{"compound": "KGaAs₄", "space_group": "#62", "method": "DFT-r2SCAN", "bulk modulus [GPa]": 34}
{"compound": "RbCa₂Th₂Ti₄VO₁₆", "space_group": "#15", "method": "DFT-r2SCAN", "bulk modulus [GPa]": 113}
{"compound": "Pd12ZnSb3", "space_group": "P4/mmm", "method": "DFT-r2SCAN", "bulk modulus [GPa]": 161}
{"compound": "CdZnO2", "space_group": "P3m1", "method": "DFT-r2SCAN", "bulk modulus [GPa]": 120}
{"compound": "W₃SbSe₅", "space_group": "#8", "method": "r2SCAN+rVV10", "bulk modulus [GPa]": 48}
{"compound": "KAgZrSeS₂", "space_group": "#11", "method": "DFT-r2SCAN", "bulk modulus [GPa]": 35}
{"compound": "La3SbSe3", "space_group": "R3c", "method": "DFT-r2SCAN", "bulk modulus [GPa]": 60}
{"compound": "ScHf₄Ti₄N₁₁", "space_group": "#2", "method": "DFT-r2SCAN", "bulk modulus [GPa]": 214}
{"compound": "LiSrYMg₃N₄", "space_group": "#11", "method": "DFT-r2SCAN", "bulk modulus [GPa]": 114}
{"compound": "ThNbB4", "space_group": "Cmmm", "method": "DFT-r2SCAN", "bulk modulus [GPa]": 212}
{"compound": "LuBiAsCl₃", "space_group": "#147", "method": "r2SCAN+rVV10", "bulk modulus [GPa]": 17}
{"compound": "GeSi₂O₆", "space_group": "#15", "method": "DFT-r2SCAN", "bulk modulus [GPa]": 28}
{"compound": "RuRhZn₆", "space_group": "#225", "method": "DFT-r2SCAN", "bulk modulus [GPa]": 156}
{"compound": "Mg₂CdZnSe₄", "space_group": "#121", "method": "r2SCAN+rVV10", "bulk modulus [GPa]": 55}
{"compound": "Na₂Ga₄Th₄N₅", "space_group": "#164", "method": "r2SCAN+rVV10", "bulk modulus [GPa]": 53}
{"compound": "Ca2Y3Ge3", "space_group": "P63/mcm", "method": "DFT-r2SCAN", "bulk modulus [GPa]": 61}
{"compound": "LiAlTe₂", "space_group": "#122", "method": "DFT-r2SCAN", "bulk modulus [GPa]": 30}
{"compound": "Nb₄WCN₄", "space_group": "#5", "method": "DFT-r2SCAN", "bulk modulus [GPa]": 342}
{"compound": "GeSiO₄", "space_group": "#152", "method": "DFT-r2SCAN", "bulk modulus [GPa]": 43}
{"compound": "Sr₈Ag₃Te₁₀", "space_group": "#164", "method": "DFT-r2SCAN", "bulk modulus [GPa]": 35}
{"compound": "Zr₂₅Te₄₈", "space_group": "#162", "method": "DFT-r2SCAN", "bulk modulus [GPa]": 24}
{"compound": "BiTaO₅", "space_group": "#9", "method": "DFT-r2SCAN", "bulk modulus [GPa]": 115}
{"compound": "GeSi11C12", "space_group": "Pmc21", "method": "r2SCAN+rVV10", "bulk modulus [GPa]": 227}
{"compound": "AuIn2S3Cl", "space_group": "R-3m", "method": "r2SCAN+rVV10", "bulk modulus [GPa]": 67}